{"compound": "Sr2ScRuO6", "space_group": "C2/m, no. 12", "system": "neutral interstitial O, periodic cell with 30 atoms", "method": "HLE17", "remark": "not the ground state", "net spin moment of the cell [μB]": 9, "largest spin moment on one atom [μB]": 2.044}
{"compound": "TiPdAu", "space_group": "I4mm, no. 107", "method": "DFT-PBEsol", "density of states within about 0.2 eV of the Fermi level [states/eV per atom]": 0.518, "mean Fermi velocity [10⁵ m/s]": 3.625, "shear modulus (Hill average) [GPa]": 51.66, "Young's modulus (Hill average) [GPa]": 141.8, "elastic constant C11 [GPa]": 210.0, "elastic constant C12 [GPa]": 194.1}
{"compound": "(100) BaIrAs2 surface", "space_group": "Cmcm, no. 63", "system": "11.5 Å thin film", "method": "DFT-r2SCAN", "surface energy [J/m²]": 0.88}
{"compound": "(11-20) RbLi2BiCl6 surface", "space_group": "R-3, no. 148", "system": "9.9 Å thin film", "method": "HISS", "electron affinity [eV]": 3.29}